Within r2SCAN on r2SCAN+rVV10 geometries, an O atom (in C4H12NO3Si; bonded to 2 O) of the adsorbed product of the step O-SiH2(NEt2)* + O3 → O-SiH(NEt2)(OOOH)* (earlier: SiH2(NEt2)2 binds at O-H and loses NEt2 as HNEt2) on silanol-terminated SiO2 (α-cristobalite, (101) face) with 4.9 single ≡Si–OH sites per nm² (coverage 0.61 × 10¹⁴ cm⁻²) (remark: the product may have lower forms) is found to have an atoms-in-molecules (AIM) charge on O in the ground state of -0.04 e.

Within r2SCAN, the Mg_Hf–Cu_i center in monoclinic hafnium oxide in P21/c (charge +1, atom: O with 1 Cu at 1.82 Å, 2 Hf at 2.16 to 2.23 Å and 1 Mg at 2.24 Å, 1.8 Å from the defect) is found to have a QTAIM atomic charge of O in the ground state of -1.16 e and a Bader charge difference Δq of O (defective minus pristine crystal) of 0.14 e.